{"formula": "galena (PbS)", "sg": "Fm-3m, no. 225", "case": "selenium at the sulfur position, 12.5% Se-doped", "xc": "HSE", "lattice parameter along the a axis [angstrom]": 5.995, "mean dopant-site bond length (CN = 6) [angstrom]": 3.034}